Simulation summary

At the AM05 level, Ca substituting for Ru in RuB2 [Pmmn] (1 in 8) (remark: doubtful: it includes the strain energy of another functional's geometry) shows a substitutional energy of 4.66 eV.
According to r2SCAN+SOC, a neutral V-on-Ta antisite (site 1 of 2) in VTa2NbC4 [I-4m2] (32-atom cell) has a density of states within about 0.4 eV of the Fermi energy of 0.414 states/eV per atom.
At the r2SCAN+D3(BJ)-ATM level, tetragonal BaGa2Ge2 [No. 139] shows a density of states within about 0.2 eV of the Fermi energy of 0.319 states/eV per atom.
At the HSEsol level, the (110) tetragonal LiAlSe2 surface [No. 122] (thickness t = 4.1 Å) (remark: doubtful: it includes the strain energy of another functional's geometry) shows a surface energy γ of 0.31 J m⁻².
According to rVV10, a sheet of HPbOI [C2/m] (1 layer) has an E_vac − E_VBM of 5.86 eV.
At the HSE12s level, Pb substituting for In (next to 2 Hg and 4 Te) in In2HgTe2 [P-1] (1 in 12) shows a density of states within about 0.4 eV of the Fermi energy of 0.305 states/eV per atom.
According to GGA-PBEsol, hexagonal CaAuAs [No. 187] has a bulk modulus B_0 of 68 GPa.
According to HSE12, the (100) tetragonal La2Rh2In surface [No. 127] (thickness t = 3.8 Å) has a calculated energy gap of 0.00 eV.
At the HSE level, a neutral In vacancy defect (v_In) (site 1 of 4) in monoclinic In4Ga2P5As [No. 6] (pure-element reservoirs, 24-atom supercell) (remark: doubtful: it includes the strain energy of another functional's geometry) shows an E_f of 4.45 eV.
According to GGA-PBEsol, a film, in (0001) orientation, of Cu3Si (about 8 Å thick, with palladium in place of the outermost copper) has a mean nearest-neighbour distance of 2.518 Å, a vertical height h between the lowest and highest atoms of 6.300 Å and a nearest-neighbor distance between a substituted site and the rest of the film of 2.536 Å.
According to HSE, Mn substituting for S (Mn_S) (site 1 of 3) in monoclinic TiS3 [No. 11] (1 out of 24) has a calculated E_gap (HOMO-LUMO) of 0.699 eV, a net spin magnetization integrated over the cell of 3 Bohr magnetons and a largest on-site spin moment of 4.151 Bohr magnetons.
According to r²SCAN, Sn substituting for In (Sn_In) (site 1 of 5) in monoclinic In5GaP4Sb2 [No. 6] (1 out of 10) (remark: doubtful) has a substitutional energy of 1.22 eV.